Relaxed structures from a DFT study of As on Si's site next to Zr on Si's site in SiO2 (P3221)

They can include metastable forms, forms that only their symmetry keeps from distorting, and reference structures, such as a clean host or a free molecule. Many lattices were held, and may come from another functional. Learned potentials proposed many of the starting structures, and made any amorphous part.

A supercell with the defect (1 As, 96 O, 46 Si and 1 Zr atoms, net moment 1 μB), relaxed in HSE06:
144
Lattice="-12.2981 4.2602 0 -2.4596 -12.7805 0 7.3788 4.2602 10.8321" pbc="T T T"
Si -6.04 -10.541 0.005
Si -8.502 -6.291 0.032
Si -6.095 -1.967 0.002
As -13.459 -5.73 0.126
Si -8.504 2.15 0.106
O -11.823 -6.563 0.429
O -4.58 -10.27 0.624
O -7.038 -5.999 0.63
O -2.226 -5.977 0.557
O -4.625 -1.775 0.634
O -11.933 2.491 0.612
O -9.586 -1.742 0.674
O -7.012 2.346 0.668
O -4.618 -6.766 1.126
O -12.085 -2.464 1.119
O -2.136 -2.474 1.136
O -7.106 -2.475 1.153
O -9.5 1.584 1.25
O -4.537 1.687 1.18
O -9.394 -6.841 1.262
O -2.077 -10.829 1.356
Si -1.252 -6.469 1.748
Si -10.91 -6.676 1.775
Si -6.054 -6.502 1.809
Si -8.559 -2.248 1.809
Si -3.592 -2.23 1.788
Si -5.994 1.902 1.826
Si -10.964 1.965 1.809
Si -3.622 -10.673 1.851
O -1.76 -7.839 2.433
O -9.077 -3.637 2.432
O 0.727 -3.641 2.438
O -6.577 -7.869 2.48
O -4.109 -3.581 2.49
O -6.527 0.54 2.494
O -1.632 0.697 2.455
O -11.363 -7.968 2.606
O -11.02 -5.37 2.732
O -5.966 -5.363 2.948
O -1.181 -5.352 2.91
O -3.494 -1.084 2.919
O 1.416 -1.141 2.935
O -3.672 -9.55 3.006
O -8.48 -1.142 2.979
O -5.924 3.045 2.953
Si -10.074 -4.308 3.506
Si -7.509 -8.558 3.604
Si -2.661 -8.458 3.626
Si -0.199 -4.273 3.591
Si -5.062 -4.215 3.626
Si -7.54 -0.006 3.622
Si -2.56 0.036 3.596
Si -9.971 4.233 3.66
O -8.542 -7.492 4.22
O -11.009 -3.197 4.202
O 1.383 1.14 4.244
O -8.471 1.163 4.226
O -3.56 -7.324 4.317
O -6.025 -3.095 4.28
O -1.086 -3.124 4.276
O -3.513 1.131 4.29
O -1.695 -9.139 4.726
O -9.177 -5.001 4.651
O 0.746 -4.95 4.708
O -1.577 -0.589 4.711
O -4.141 -4.825 4.799
O -6.649 -0.598 4.823
O -4.127 3.626 4.788
O -9.132 3.607 4.883
Si -8.605 -6.336 5.337
Si 1.271 -6.327 5.356
Si -6.073 -1.965 5.435
Si -1.087 -1.96 5.39
Si -8.55 2.22 5.443
Si 1.288 2.271 5.393
Si -3.647 -6.2 5.47
Si -3.625 2.246 5.451
O -7.128 -6.086 5.923
O -9.547 -1.852 5.958
O 0.376 -1.765 6.028
O -4.591 -1.681 5.997
O -2.188 -5.98 6.111
O -7.089 2.459 6.071
O -2.189 2.49 6.13
O 2.736 2.528 6.054
O 0.28 -6.778 6.547
O -7.112 5.987 6.543
O -4.676 -6.683 6.614
O 2.776 -2.583 6.61
O -7.057 -2.427 6.635
O -2.095 -2.368 6.57
O -4.646 1.728 6.593
O 0.284 1.772 6.552
Si -6.19 -6.548 7.158
Si -1.157 -6.516 7.228
Si 1.328 -2.256 7.24
Si -8.559 -2.193 7.192
Si -3.575 -2.175 7.152
Si -6.097 1.975 7.245
Si 3.75 2.023 7.206
Si -1.145 2 7.255
O -4.079 -3.569 7.757
O -4.195 4.807 7.759
O -1.681 -7.896 7.869
O -9.005 -3.573 7.886
O 0.776 -3.616 7.898
O -6.632 0.619 7.942
O -1.621 0.62 7.934
O 3.221 0.669 7.891
O -6.298 -5.457 8.333
O 3.651 -5.242 8.261
O -3.556 -1.086 8.348
O 3.887 3.156 8.344
O -1.052 -5.417 8.4
O 1.372 -1.098 8.364
O -6.042 3.101 8.398
O -1.059 3.116 8.413
Si 2.363 -8.503 9.015
Si 4.494 -4.071 8.974
Si 2.252 0.074 9.033
Si -5.078 4.244 8.987
Si -0.144 4.277 9.043
Si -0.136 -4.271 9.052
Si -2.596 -0.007 9.055
Zr -5.263 -4.068 9.188
O 3.594 -2.801 9.421
O -6.387 -2.496 9.611
O 1.288 1.225 9.621
O 1.409 -7.389 9.672
O -1.083 -3.146 9.703
O -3.548 1.115 9.709
O -5.982 5.393 9.658
O -1.105 5.398 9.679
O -4.113 3.641 10.131
O 0.79 -4.901 10.216
O -1.724 -0.676 10.236
O 5.771 3.643 10.16
O 0.795 3.7 10.225
O 3.124 -0.456 10.288
O 5.051 -4.476 10.446
O -4.142 -4.951 10.477
Si 3.673 -1.893 10.772
Si -3.644 2.272 10.83
Si 6.268 2.255 10.813
